DFT results

- monoclinic Sn2TaHfS8 (C2/m, monoclinic), In_Sn defect, 1 in 4: r²SCAN+D3(BJ) lattice constant a 23.92 Å, lattice constant b 3.583 Å, lattice constant c 6.229 Å, mean distance from the doped site to its 6 nearest neighbours 2.581 Å, change in volume per atom -1.285 %
- tetragonal AlAgTe2 (I-42d, tetragonal), Fe_Al defect, 1 in 8: r2SCAN meta-GGA lattice constant a 6.367 Å, lattice constant c 12.09 Å, mean distance from the doped site to its 4 nearest neighbours 2.603 Å, change in volume per atom -0.331 %
- M-type TaLuO4, Cd_Ta defect, 12.5% Cd: r2SCAN meta-GGA lattice constant a 6.949 Å, lattice constant b 10.84 Å, lattice constant c 5.075 Å, mean distance from the doped site to its 4 nearest neighbours 2.146 Å, change in volume per atom 1.321 %
- orthorhombic Si8CGe7 (Pmm2, orthorhombic): r2SCAN meta-GGA lattice constant a 3.821 Å, lattice constant b 7.649 Å, lattice constant c 10.79 Å
- triclinic W2La2O9, Hf_W defect (5-fold site), 1 in 4: HSE06 hybrid DFT lattice constant a 7.085 Å, lattice constant b 7.492 Å, lattice constant c 7.342 Å, mean distance from the doped site to its 5 nearest neighbours 2.019 Å, change in volume per atom 2.039 %
- La2BiO2 (I4/mmm), Ca substituting for La, 1 in 10: r2SCAN meta-GGA lattice constant a 4.051 Å, lattice constant c 14.48 Å, mean distance from the doped site to its 4 nearest neighbours 2.322 Å, change in volume per atom 0.452 %
- trigonal Zn7MgS4Se4 (P3m1, trigonal), I_Se defect (site 3 of 4), 25% I: r2SCAN meta-GGA lattice constant a 3.942 Å, lattice constant c 27.09 Å, mean distance from the doped site to its 4 nearest neighbours 2.900 Å, change in volume per atom 5.758 %
- CuPt2Hf, film, in (100) orientation,, about 8 Å thick ({110} on the underlying tetragonal axes): GGA-PBEsol lattice constant a 3.961 Å, lattice constant b 7.747 Å, mean distance to the nearest neighbour 2.726 Å, height between the outermost atoms 6.058 Å
- PdPt2Ca4, film, in (0001) orientation,, about 8 Å thick (on the ordered crystal's own axes): GGA-PBEsol lattice constant a 4.873 Å, mean distance to the nearest neighbour 2.946 Å, height between the outermost atoms 5.993 Å
- YbCu2 (I41/amd): GGA-PBEsol lattice constant a 5.179 Å, lattice constant c 6.929 Å, density 10.73 g/cm³, mean distance to the nearest neighbour 2.648 Å, mean distance from Yb to its 16 nearest neighbours 3.016 Å
- orthorhombic Cu2GeSe3, Sn_Se defect (next to 2 Cu and 2 Ge), 1 in 15: r2SCAN meta-GGA lattice constant a 4.003 Å, lattice constant b 11.69 Å, lattice constant c 5.605 Å, mean distance from the doped site to its 4 nearest neighbours 2.634 Å, change in volume per atom 1.345 %
- paramelaconite (Cu4O3), P_O defect (site 1 of 2), 1 in 12: r2SCAN meta-GGA lattice constant a 5.918 Å, lattice constant c 9.930 Å, mean distance from the doped site to its 4 nearest neighbours 2.110 Å, change in volume per atom 4.896 %
- orthorhombic MoWTe4 (Cmm2, orthorhombic): r²SCAN+rVV10 lattice constant a 3.553 Å, lattice constant b 14.52 Å, lattice constant c 6.122 Å, density 8.311 g/cm³, mean distance to the nearest neighbour 2.719 Å, mean spacing of the layers 7.260 Å
- K2NiF4-type VSr2O4, Mo_V defect, 1 in 5: r2SCAN meta-GGA lattice constant a 3.842 Å, lattice constant c 12.68 Å, mean distance from the doped site to its 6 nearest neighbours 1.939 Å, change in volume per atom 2.313 %
- InGa2Sb3 (P3m1), Si substituting for Sb (site 3 of 6), 1 in 18: r2SCAN meta-GGA lattice constant a 4.408 Å, lattice constant c 21.67 Å, mean distance from the doped site to its 4 nearest neighbours 2.454 Å, change in volume per atom -1.999 %
- wolframite InTaO4 (P2/c), P substituting for O (next to 1 In and 2 Ta), 6.25% P: r2SCAN meta-GGA lattice constant a 4.879 Å, lattice constant b 5.937 Å, lattice constant c 5.286 Å, mean distance from the doped site to its 3 nearest neighbours 2.435 Å, change in volume per atom 5.306 %
- Ge4SSe2Te, Sb_Se defect (site 1 of 2) in a sheet, 1 in 8: GGA-PBEsol lattice constant a 3.943 Å, lattice constant b 8.248 Å, height between the outermost atoms 3.128 Å, mean distance from the doped site to its 3 nearest neighbours 2.804 Å, change in area per atom -0.322 %
- trigonal Sn5InAu3Ni3 (P3m1, trigonal): r2SCAN meta-GGA lattice constant a 4.142 Å, lattice constant c 15.80 Å
- trigonal In3AgAuPdY3 (P3, trigonal): r2SCAN meta-GGA lattice constant a 7.854 Å, lattice constant c 3.782 Å
- La2Au3ZnGa4 (P-4m2): r2SCAN meta-GGA lattice constant a 4.401 Å, lattice constant c 10.61 Å
- B1 InP, Hf_In defect, 12.5% Hf: r2SCAN meta-GGA lattice constant a 5.483 Å, mean distance from the doped site to its 6 nearest neighbours 2.685 Å, change in volume per atom -0.625 %
- chalcopyrite CdSnP2 (I-42d), Ni substituting for Cd, 10% Ni: r2SCAN meta-GGA lattice constant a 5.907 Å, lattice constant c 11.42 Å, mean distance from the doped site to its 4 nearest neighbours 2.229 Å, change in volume per atom -2.378 %
- TiW (R3): r2SCAN meta-GGA lattice constant a 7.167 Å, lattice constant c 8.776 Å
- tetragonal GaHg2AgSe4 (I-42m, tetragonal), Tl_Hg defect, 1 in 8: r2SCAN meta-GGA lattice constant a 6.114 Å, lattice constant c 11.81 Å, mean distance from the doped site to its 4 nearest neighbours 2.824 Å, change in volume per atom 1.372 %